DFT results

Calculations on rhombohedral BiSbSTe₂ (space group R3m) (-2% isotropic strain within the (0001) plane) with LDA (remark: doubtful: the gap is so narrow that the bands may be inverted) yield an orientationally averaged effective hole mass (harmonic average) of 0.070 m_e.
Calculations on tetragonal SrO₂ (strontium dioxide) (space group I4/mmm) with r²SCAN yield an orientationally averaged effective hole mass (harmonic average) of 2.427 m_e.
Calculations on orthorhombic Pb₂ZrTiO₆ (lead zirconate titanate 50/50) (space group Pmm2) with LDA+U (remark: doubtful) yield an orientationally averaged effective hole mass (harmonic average) of 0.538 m_e.
Calculations on LiScAs2O7 (space group C2) with LDA (remark: doubtful) yield an orientationally averaged effective hole mass (harmonic average) of 3.485 m_e.
As measured, unstrained SiC (4H, P63mc) has a hole mass of 1 m_e (density-of-states). With GFN1-xTB (tight binding), we obtain for 24R-SiC (space group R3m) (+3% biaxial strain in the (0001) plane, other dimensions held) an orientationally averaged effective hole mass (harmonic average) of 0.759 m_e, an E_strain of 31.07 meV atom⁻¹ and a half-trace of the in-plane stress tensor (compression negative) of 13.78 GPa.
With GGA-PBEsol, we obtain for ZrTiO4 (space group Cm) (+3% biaxial strain in the (001) plane, other dimensions held) an orientationally averaged effective hole mass (harmonic average) of 1.568 m_e, an E_strain of 20.31 meV atom⁻¹ and a half-trace of the in-plane stress tensor (compression negative) of 8.601 GPa.
Calculations on orthorhombic AlBN₂ (space group Pmm2) (pressure: 4 GPa) with GLLB-SC (remark: doubtful) yield an orientationally averaged effective hole mass (harmonic average) of 1.140 m_e.
With revPBE+D3(BJ), we obtain for an isolated sheet of In₃GaSe₃S (under an in-plane biaxial strain of +1.2%) (remark: doubtful) an orientationally averaged effective hole mass (harmonic average) of 5.193 m_e.
With rev-vdW-DF2, we obtain for trigonal W₂S₃Te (space group P3m1) (+1% [11̄00] uniaxial strain) an orientationally averaged effective hole mass (harmonic average) of 0.835 m_e, an E_strain of 1.167 meV atom⁻¹ and a stress along the uniaxial loading direction (positive for tension) of 1.988 GPa.
Calculations on tetragonal SrPbTi₂O₆ (space group I4̄2m) (-0.5% isotropic strain within the (001) plane) with GGA-PBE yield an orientationally averaged effective hole mass (harmonic average) of 1.004 m_e.
Calculations on trigonal ZrSi₇C₈ (space group P3m1) with RPBE yield an orientationally averaged effective hole mass (harmonic average) of 0.322 m_e.
With r2SCAN+rVV10, we obtain for cubic AlGe₂TaO₆ (space group Fm3̄m) (remark: doubtful) an orientationally averaged effective hole mass (harmonic average) of 0.435 m_e.
Calculations on BaCaHf2O6 (space group P4/mmm) (on the lattice of BaSrHf2O6) with mBJ (remark: doubtful) yield an orientationally averaged effective hole mass (harmonic average) of 1.528 m_e.
In the lab, unstrained ZnS (phase not stated) shows a hole mass of 0.57 m_e (average weighted mass). Calculations on 8H-zinc(II) sulfide (-0.8% isotropic strain within the (0001) plane) with r²SCAN yield an orientationally averaged effective hole mass (harmonic average) of 0.466 m_e, an E_strain of 1.314 meV atom⁻¹ and a half-trace of the in-plane stress tensor (compression negative) of -1.265 GPa.
With GLLB-SC, we obtain for monoclinic GaAl₂N₂P (space group P2₁) (remark: doubtful) an orientationally averaged effective hole mass (harmonic average) of 0.565 m_e.
With LDA, we obtain for clinopyroxene magnesium metagermanate (space group C2/c) (+1.2% [001] uniaxial strain) an orientationally averaged effective hole mass (harmonic average) of 1.918 m_e, an E_strain of 0.974 meV atom⁻¹ and a stress along the uniaxial loading direction (positive for tension) of 2.430 GPa.